When a Ga atom (neighbours O at 1.85, 1.86, 1.86 and 1.94 Å; nearest metal Ga at 3.03 Å; 6.12 Å from the defect) at an O vacancy holding one H (charge 0; as H on metal; the missing O was bonded to 2 Ga and 1 Zn; nearest metals Ga at 1.7 Å, Ga at 1.8 Å, Zn at 3.1 Å, Zn at 3.4 Å and In at 3.8 Å) in a-InGaZnO4 at a low density of 5.24 g/cm³ is calculated with HSE06 on r2SCAN geometries (remark: not checked against measurements; a learned potential made the glass; this method's Ga and In couplings were 30 to 70% too small in two measured radicals; the isotropic part lacks core polarization; this form is never the stable one in HSE06), the Ga-69 isotropic HFCC is 35.3 MHz, the smallest-magnitude principal value of the ⁶⁹Ga hyperfine tensor is 33.3 MHz, the principal ⁶⁹Ga hyperfine coupling constant of intermediate magnitude is 33.4 MHz and the ⁶⁹Ga hyperfine tensor eigenvalue of greatest magnitude is 39.4 MHz.

We ran LAK on r2SCAN geometries on a Ga atom (neighbours O at 1.82, 1.83, 1.87 and 1.88 Å; nearest metal Ga at 2.99 Å; 4.13 Å from the defect) at an O vacancy holding one H (charge 0; as H on metal; the missing O was bonded to 3 Ga; nearest metals Ga at 1.2 Å, Ga at 1.8 Å, Ga at 2.5 Å, Ga at 3.1 Å and Ga at 3.2 Å) in amorphous Ga2O3 (remark: not checked against measurements; a learned potential made the glass; the isotropic part lacks core polarization; this form is never the stable one in HSE06) and found that its Ga-69 isotropic HFCC is 36.2 MHz, its smallest-magnitude principal value of the ⁶⁹Ga hyperfine tensor is 34.2 MHz, its principal ⁶⁹Ga hyperfine coupling constant of intermediate magnitude is 35.0 MHz and its ⁶⁹Ga hyperfine tensor eigenvalue of greatest magnitude is 39.5 MHz.

We ran r²SCAN on a Ga atom (neighbours O at 1.83, 1.84, 1.84 and 1.90 Å; nearest metal Zn at 3.00 Å; 4.76 Å from the defect) at an O vacancy (charge +1; the missing O was bonded to 2 Ga and 1 Zn; nearest metals Ga at 1.8 Å, Zn at 2.4 Å, Ga at 3.0 Å, Ga at 3.1 Å and Ga at 3.2 Å) in gallium zinc oxide (amorphous, 2 Ga per 1 Zn) (remark: not checked against measurements; a learned potential made the glass; this method's Ga and In couplings were 30 to 70% too small in two measured radicals; the isotropic part lacks core polarization; this form is never the stable one in HSE06) and found that its Ga-69 isotropic HFCC is 73.8 MHz, its smallest-magnitude principal value of the ⁶⁹Ga hyperfine tensor is 70.8 MHz, its principal ⁶⁹Ga hyperfine coupling constant of intermediate magnitude is 71.2 MHz and its ⁶⁹Ga hyperfine tensor eigenvalue of greatest magnitude is 79.3 MHz.

When a Ga atom (neighbours O at 1.87, 1.91, 2.01 and 2.17 Å; nearest metal Ga at 2.73 Å; 1.85 Å from the defect) with the most spin in its sphere at an O vacancy holding one H (charge 0; as H on metal; the missing O was bonded to 3 Ga and 1 Zn; nearest metals Ga at 1.6 Å, Ga at 1.9 Å, Ga at 2.3 Å, Zn at 2.7 Å and Ga at 3.4 Å) in gallium zinc oxide (amorphous, 5 Ga per 1 Zn) is calculated with HSE06 on r2SCAN geometries (remark: not checked against measurements; a learned potential made the glass; this method's Ga and In couplings were 30 to 70% too small in two measured radicals; the isotropic part lacks core polarization; this form is never the stable one in HSE06), the Ga-69 isotropic HFCC is 2149 MHz, the smallest-magnitude principal value of the ⁶⁹Ga hyperfine tensor is 2081 MHz, the principal ⁶⁹Ga hyperfine coupling constant of intermediate magnitude is 2084 MHz and the ⁶⁹Ga hyperfine tensor eigenvalue of greatest magnitude is 2282 MHz.

When a Ga atom (neighbours O at 1.81, 1.84 and 1.86 Å; nearest metal Zn at 2.86 Å; 3.18 Å from the defect) with the most spin in its sphere at an O vacancy holding one H (charge 0; as H on metal; the missing O was bonded to 1 In, 1 Ga and 1 Zn; nearest metals Ga at 1.8 Å, In at 2.1 Å, Zn at 2.5 Å, Ga at 2.9 Å and Zn at 3.1 Å) in non-crystalline In–Ga–Zn oxide with [In]:[Ga]:[Zn] = 1:2:1 is calculated with HSE06 on r2SCAN geometries (remark: not checked against measurements; a learned potential made the glass; it may ionize in a larger cell; this method's Ga and In couplings were 30 to 70% too small in two measured radicals; the isotropic part lacks core polarization; this form is never the stable one in HSE06), the Ga-69 isotropic HFCC is 1061 MHz, the smallest-magnitude principal value of the ⁶⁹Ga hyperfine tensor is 1003 MHz, the principal ⁶⁹Ga hyperfine coupling constant of intermediate magnitude is 1007 MHz and the ⁶⁹Ga hyperfine tensor eigenvalue of greatest magnitude is 1173 MHz.

When a Ga atom (neighbours O at 1.84, 1.86, 1.88 and 1.97 Å; nearest metal Ga at 2.74 Å; 4.12 Å from the defect) at an O vacancy (charge +1; the missing O was bonded to 1 In and 2 Ga; nearest metals Ga at 1.8 Å, In at 2.0 Å, Ga at 2.5 Å, Ga at 3.4 Å and Ga at 3.5 Å) in indium gallium oxide (amorphous, 1 In per 5 Ga) is calculated with LAK on r2SCAN geometries (remark: not checked against measurements; a learned potential made the glass; the isotropic part lacks core polarization), the Ga-69 isotropic HFCC is 159 MHz, the smallest-magnitude principal value of the ⁶⁹Ga hyperfine tensor is 155 MHz, the principal ⁶⁹Ga hyperfine coupling constant of intermediate magnitude is 155 MHz and the ⁶⁹Ga hyperfine tensor eigenvalue of greatest magnitude is 168 MHz.

We ran LAK on r2SCAN geometries on a Ga atom (neighbours O at 1.83, 1.85, 1.86 and 1.92 Å; nearest metal Zn at 2.93 Å; 6.03 Å from the defect) at an O vacancy holding one H (charge 0; as H on metal; the missing O was bonded to 3 Ga; nearest metals Ga at 1.8 Å, Ga at 1.9 Å, Ga at 2.3 Å, Zn at 3.1 Å and Zn at 3.2 Å) in gallium zinc oxide (amorphous, 1 Ga per 1 Zn) (remark: not checked against measurements; a learned potential made the glass; the isotropic part lacks core polarization; this form is never the stable one in HSE06) and found that its Ga-69 isotropic HFCC is -20.2 MHz, its smallest-magnitude principal value of the ⁶⁹Ga hyperfine tensor is -19.5 MHz, its principal ⁶⁹Ga hyperfine coupling constant of intermediate magnitude is -20.2 MHz and its ⁶⁹Ga hyperfine tensor eigenvalue of greatest magnitude is -20.9 MHz.

When a Ga atom (neighbours O at 1.85, 1.86, 1.91 and 1.94 Å; H at 1.95 Å; nearest metal In at 2.99 Å; 1.92 Å from the defect) at an O vacancy holding one H (charge 0; as H on metal; the missing O was bonded to 2 Ga and 1 Zn; nearest metals Ga at 1.9 Å, Zn at 1.9 Å, Ga at 2.5 Å, Ga at 3.2 Å and In at 3.4 Å) in amorphous In-Ga-Zn oxide (In:Ga:Zn = 1:3:2) is calculated with r²SCAN (remark: not checked against measurements; a learned potential made the glass; this method's Ga and In couplings were 30 to 70% too small in two measured radicals; the isotropic part lacks core polarization; this form is never the stable one in HSE06), the Ga-69 isotropic HFCC is 80.8 MHz, the smallest-magnitude principal value of the ⁶⁹Ga hyperfine tensor is 76.8 MHz, the principal ⁶⁹Ga hyperfine coupling constant of intermediate magnitude is 77.0 MHz and the ⁶⁹Ga hyperfine tensor eigenvalue of greatest magnitude is 88.7 MHz.